stannite CFTS, +4.5% uniaxial deformation along [110], cell otherwise fixed by RPBE -> magnetic moment per atom 0.50 Bohr magnetons per atom
hexagonal RuMo in P-6m2, at a pressure of 5 GPa by rev-vdW-DF2 -> electronic density of states near the Fermi level (within about 0.2 eV) 0.909 states/eV per atom, average vF 5.133 10⁵ m/s